First-principles data

| compound | system | theory | remark | N 1s XPS binding energy referred to the vacuum level of the surface before adsorption and calibrated to a single measured peak [eV] | ΔBE(N 1s) vs. the substrate peak [eV] | initial-state N 1s chemical shift referenced to the substrate signal [eV] | final-state (screening) contribution to the N 1s binding energy shift from the substrate line [eV] |
|---|---|---|---|---|---|---|---|
| pristine (0001) facet of β-phase Si3N4 | N atom (in C2H6N; bonded to 2 C, and to Si of the surface) of the adsorbed product of the step SiMe3(NMe2) → SiMe3* + NMe2*, adsorbed at an areal density of 0.67/nm² | r2SCAN ΔSCF on r2SCAN+rVV10 geometries | its lab check passed, but had no case like this; the surface is metastable, as it has a lower form; the product may have lower forms | 403.78 | 1.14 | 0.60 | 0.54 |